R-type MoSe<sub>2</sub> homobilayer with AbA AbA stacking, compressed along the stacking direction at 1 GPa, stacking written bottom first, anions in caps
functional: r2SCAN+rVV10
remark: not checked against measurements
total energy (enthalpy under pressure) referenced to AbA BcB stacking: 106.75 meV per unit cell
interlayer distance between facing atomic planes: 3.714 angstrom